With HSE06 ΔSCF on r²SCAN+rVV10 geometries, we obtain for a C atom (in C4H12NOSi; bonded to 3 H and Si) of the adsorbed product of the step O-SiMe2(NMe2)* + N2O → O-SiMe(NMe2)(OMe)* + N2 (earlier: SiMe2(NMe2)2 binds at O-H and loses NMe2 as HNMe2) on α-cristobalite SiO₂(101) surface with 4.9 single silanol groups per nm² (coverage 0.61 per nm²) (remark: its lab check passed, but had no case like this; the product may have lower forms) a core-level C 1s binding energy (from the vacuum level of the adsorbate-free surface, calibrated to one measured line) of 290.42 eV.
Calculations on a C atom (bonded to H, 2 C and Ru; one of 5 alike) of intact adsorbed RuCpEt(CO)2 on pristine molybdenum (110) substrate (coverage 0.89 per nm²) with RPBE ΔSCF on r²SCAN+rVV10 geometries (remark: its lab check passed, but had no case like this) yield a core-level C 1s binding energy (from the Fermi level, calibrated to one measured line) of 284.76 eV.
With r²SCAN ΔSCF on r²SCAN+rVV10 geometries, we obtain for a C atom (bonded to O, and to Ru of the surface) of intact adsorbed CO on pristine ruthenium (0001) substrate (coverage 0.99 per nm²) a core-level C 1s binding energy (from the Fermi level, calibrated to one measured line) of 285.58 eV.
With PBEsol ΔSCF on r²SCAN+rVV10 geometries, we obtain for a C atom (in CH3O3S; bonded to 3 H and S) of the adsorbed product of the step OH* + MeSO3H → O3SMe* + H2O on surface-hydroxylated (0001) α-Al₂O₃ (areal density of bridging OH = 15.3 nm⁻²) (coverage 0.73 per nm²) (remark: its lab check passed, but had no case like this; the product may have lower forms) a core-level C 1s binding energy (from the vacuum level of the adsorbate-free surface, calibrated to one measured line) of 289.76 eV.
With HSE06 ΔSCF on r²SCAN+rVV10 geometries, we obtain for a C atom (in CO; bonded to O, and to 2 Si of the surface) of reacted CO (inserted into a surface Si-Si bond) on H-terminated Si(100)-(2×1) (one H per dimer atom) (coverage 0.85 per nm²) (remark: other products may be lower; less sure, as electrons probably drifted into a level that the hole pulls down) a core-level C 1s binding energy (from the vacuum level of the adsorbate-free surface, calibrated to one measured line) of 290.41 eV.
With PBEsol ΔSCF on r²SCAN+rVV10 geometries, we obtain for a C atom (bonded to 4 F) of intact adsorbed CF4 on hydroxylated monoclinic HfO2(-111), with 2.3 terminal OH and 2.3 bridging OH per nm² (coverage 0.76 per nm²) (remark: its lab check passed, but had no case like this; less sure, as electrons probably drifted into a level that the hole pulls down) a core-level C 1s binding energy (from the vacuum level of the adsorbate-free surface, calibrated to one measured line) of 300.54 eV.